Calculated properties

With r2SCAN, we obtain for a defect pair of niobium incorporated on the hafnium sublattice and aluminum incorporated on the hafnium sublattice in monoclinic hafnium(IV) oxide (P21/c) (charge 0, atom: Nb with 7 O at 1.93 to 2.31 Å, part of the defect) a Bader charge of Nb (ground state) of 2.82 e.